DFT results

DFT-r2SCAN run on gallium on the hafnium site near the interface of a-HfO₂ on a-In₃GaZn₂O₈, 5.8 Å from interface 1 in a-HfO₂, coordinated by 6 O (remark: one site in one model; shallow levels aren't counted) finished: most stable charge state over the full E_F range of the a-In₃GaZn₂O₈ bandgap = -1 e
DFT-HSE06 run on gallium on the aluminum site near the interface of a-Al₂O₃ on a-In₃GaZn₂O₈, 0.6 Å from interface 2 in a-Al₂O₃, coordinated by 5 O (remark: one site in one model; shallow levels aren't counted) finished: most stable charge state over the full E_F range of the a-In₃GaZn₂O₈ bandgap = 0.00 e